DFT results

Compound	Theory	Remark	Result
Si(001) channel with a Si0.57Hf0.43O1.26N0.49 dielectric	r2SCAN with dielectric-dependent hybrid r2SCAN band edges	a learned potential made the glass; this method failed its lab check	valence band offset of Si with respect to Si0.57Hf0.43O1.26N0.49 2.92 eV; IPE threshold 3.03 eV
crystalline Al3Tc gate on ZrO2	r2SCAN with HSE06 band edges	a learned potential made the glass; doubtful	barrier height ΦBp 4.062 eV
crystalline Tc gate on Al2O3, with 2 interfacial O atoms per nm²	r2SCAN with HSE06 band edges	a learned potential made the glass; doubtful	barrier height ΦBp 3.884 eV
Mo3Cr gate on ZrO2	r2SCAN with HSE06 band edges	a learned potential made the glass; doubtful	barrier height ΦBp 3.846 eV
crystalline Ti3AlN4 gate on HfSiO4, with 7 interfacial O atoms per nm²	r2SCAN with HSE06 band edges	a learned potential made the glass; doubtful	barrier height ΦBp 2.973 eV
crystalline PdZn on amorphous HfSiO4	r2SCAN with HSE06 band edges	a learned potential made the glass; doubtful	barrier height ΦBp 4.081 eV
crystalline NbWC2 gate on Al2O3, with 7 interfacial O atoms per nm²	r2SCAN with HSE06 band edges	a learned potential made the glass; doubtful	barrier height ΦBp 3.463 eV
BiNi gate on Al2O3	r2SCAN with HSE06 band edges	a learned potential made the glass; doubtful	barrier height ΦBp 4.013 eV
crystalline TaTiN2 gate on Al2O3, with 7 interfacial O atoms per nm²	r2SCAN with HSE06 band edges	a learned potential made the glass; doubtful	barrier height ΦBp 2.59 eV
crystalline Al3Ti gate on Al2O3	r2SCAN with HSE06 band edges	a learned potential made the glass; doubtful	barrier height ΦBp 5.042 eV
PtSi3 gate on HfSiO4	r2SCAN with HSE06 band edges	a learned potential made the glass; doubtful	barrier height ΦBp 4.528 eV
crystalline Pt gate on Al2O3, with 4.5 interfacial O atoms per nm²	r2SCAN with HSE06 band edges	a learned potential made the glass; doubtful	barrier height ΦBp 1.995 eV
crystalline Mo gate on HfO2, with 7 interfacial O atoms per nm²	r2SCAN with HSE06 band edges	a learned potential made the glass; doubtful	barrier height ΦBp 3.40 eV
Ru3W on amorphous Al2O3	r2SCAN with HSE06 band edges	a learned potential made the glass; doubtful	barrier height ΦBp 3.899 eV
crystalline Cr3Zr gate on HfO2, with 7 interfacial O atoms per nm²	r2SCAN with HSE06 band edges	a learned potential made the glass; doubtful	barrier height ΦBp 4.266 eV
CdIr gate on HfO2	r2SCAN with HSE06 band edges	a learned potential made the glass; doubtful	barrier height ΦBp 3.983 eV
crystalline MoN on amorphous HfSiO4 with 4.5 O/nm² between them	r2SCAN with HSE06 band edges	a learned potential made the glass; doubtful	barrier height ΦBp 3.474 eV
crystalline Ti3YC4 gate on ZrO2	r2SCAN with HSE06 band edges	a learned potential made the glass; doubtful	barrier height ΦBp 4.374 eV
crystalline MoWN2 gate on ZrO2, with 7 interfacial O atoms per nm²	r2SCAN with HSE06 band edges	a learned potential made the glass; doubtful	barrier height ΦBp 3.666 eV
crystalline VN gate on HfSiO4	r2SCAN with HSE06 band edges	a learned potential made the glass; doubtful	barrier height ΦBp 4.524 eV
AgMo on amorphous HfO2	r2SCAN with HSE06 band edges	a learned potential made the glass; doubtful	barrier height ΦBp 3.93 eV
amorphous Sc0.8La0.2O1.5 on GaN	r2SCAN with hybrid band edges	a learned potential made the glass	valence band offset of GaN with respect to Sc0.8La0.2O1.5 1.078 eV
monolayer Bi2Se3 on Pt(111)	r2SCAN+rVV10 with HSE06 band edges	this method failed a lab check: a barrier's change between two contacts, against spectra	barrier height ΦBp 1.429 eV
crystalline Ta3WN4 gate on HfSiO4, with 7 interfacial O atoms per nm²	r2SCAN with HSE06 band edges	a learned potential made the glass; doubtful	barrier height ΦBp 2.958 eV
largely disordered VZr gate on HfO2, with 7 interfacial O atoms per nm²	r2SCAN with HSE06 band edges	a learned potential made the glass; doubtful	barrier height ΦBp 4.418 eV
GaN channel with a Nb0.6Ga0.4O2.1 dielectric	r2SCAN with hybrid band edges	a learned potential made the glass	valence band offset of GaN with respect to Nb0.6Ga0.4O2.1 1.55 eV
crystalline Hf3ZrN4 gate on ZrO2, with 4.5 interfacial O atoms per nm²	r2SCAN with HSE06 band edges	a learned potential made the glass; doubtful	barrier height ΦBp 4.024 eV
MoS2 monolayer channel with a SiO2 dielectric	r2SCAN with hybrid band edges	a learned potential made the glass; this method failed its lab check	valence band offset of MoS2 with respect to SiO2 4.207 eV
AlSi on amorphous ZrO2	r2SCAN with HSE06 band edges	a learned potential made the glass; doubtful	barrier height ΦBp 4.236 eV
GaN channel with an ErYO3 dielectric	r2SCAN with hybrid band edges	a learned potential made the glass; 4f levels left out	valence band offset of GaN with respect to ErYO3 1.02 eV
largely disordered AlIr on amorphous ZrO2 with 2 O/nm² between them	r2SCAN with HSE06 band edges	a learned potential made the glass; doubtful	barrier height ΦBp 3.677 eV
GaN channel with a Sc0.7Ta0.3O1.8 dielectric	r2SCAN with hybrid band edges	a learned potential made the glass	valence band offset of GaN with respect to Sc0.7Ta0.3O1.8 1.194 eV